Simulation summary

Calculations on ZnSiPAs [R3m, rhombohedral] (-3% biaxial strain in the (0001) plane) with vdW-DF-cx yield a total density of states (TDOS) at EF of 0.326 states/eV per atom, an average electron speed at the Fermi level of 4.889 10⁵ m/s, an elastic strain energy of 16.81 meV per atom and an avg. in-plane stress (+ = tension) of -4.450 GPa. Calculations on Ni₂AgSn [Fm3̄m, cubic] (on the lattice of Ni2PdSn) with optB88-vdW yield a total density of states (TDOS) at EF of 0.556 states/eV per atom and an average electron speed at the Fermi level of 6.267 10⁵ m/s. Calculations on ZrNbN2 [P3m1] (+2.25% shear strain between [1-100] and [0001]) with PBE yield a total density of states (TDOS) at EF of 0.806 states/eV per atom, an average electron speed at the Fermi level of 2.692 10⁵ m/s and a shear stress component of 0.914 GPa. With PBEsol, we obtain for TaMoW₂CN₃ [P3m1, trigonal] a total density of states (TDOS) at EF of 0.311 states/eV per atom. With RPBE, we obtain for SiPb [Fm3̄m, cubic] a total density of states (TDOS) at EF of 0.611 states/eV per atom and an average electron speed at the Fermi level of 13.03 10⁵ m/s. With RPBE+SOC, we obtain for GeSb [Fm3̄m, cubic] (+3% biaxial strain in the (001) plane) a total density of states (TDOS) at EF of 0.560 states/eV per atom and an average electron speed at the Fermi level of 12.94 10⁵ m/s. With PBE, we obtain for Cu2BiBr [P-6m2] a total density of states (TDOS) at EF of 0.306 states/eV per atom and an average electron speed at the Fermi level of 5.667 10⁵ m/s. Calculations on Ta₃Pt₃Ge₂Si [P6̄, hexagonal] with LDA (VWN) yield a total density of states (TDOS) at EF of 0.597 states/eV per atom. Calculations on VNiCu [Imm2, orthorhombic] (+1.5% uniaxial strain along [001]) with PBEsol yield a total density of states (TDOS) at EF of 0.689 states/eV per atom, an average electron speed at the Fermi level of 3.423 10⁵ m/s, an elastic strain energy of 1.971 meV per atom and a longitudinal stress in uniaxial tension (+) or compression (−) of 3.655 GPa. Calculations on VMoSe₃S [P3m1, trigonal] with optB86b-vdW yield a total density of states (TDOS) at EF of 0.260 states/eV per atom, a spin polarisation of the electronic states near the Fermi level of -25.67 % and a maximum local spin moment of 0.797 μB. Calculations on Ti₂CN [P4/mmm, tetragonal] (+3% biaxial strain in the (001) plane) with PBE yield a total density of states (TDOS) at EF of 0.348 states/eV per atom, an average electron speed at the Fermi level of 5.634 10⁵ m/s, an elastic strain energy of 31.54 meV per atom and an avg. in-plane stress (+ = tension) of 15.47 GPa. With LDA, we obtain for AuAgCd₂ [Pmm2, orthorhombic] a total density of states (TDOS) at EF of 0.252 states/eV per atom and an average electron speed at the Fermi level of 13.34 10⁵ m/s.